First-principles data

[r2SCAN+U] trigonal Ba2Mn2AlF11 (P3_2): electrons per atom (filled shells, Ba 5p) = 6.0, band centre from the valence band top (filled shells, Ba 5p) = -11.40 eV, electrons per atom (filled shells, Mn 3d) = 5.1, band centre from the valence band top (filled shells, Mn 3d) = -2.25 eV, electrons per atom (filled shells, Al 3p) = 0.5, band centre from the valence band top (filled shells, Al 3p) = -6.16 eV
[r2SCAN] La3Cu2Ga7 (R-3m): unscreened plasma energy of free electrons = 3.75 eV, least unscreened plasma energy over polarisations = 3.34 eV, lowest plasmon = 13.26 eV, plasmonic quality −ε1/ε2 at 633 nm = 0.08, sunlight absorbed by an opaque piece = 37 %, daylight through a 10 nm film = 14 %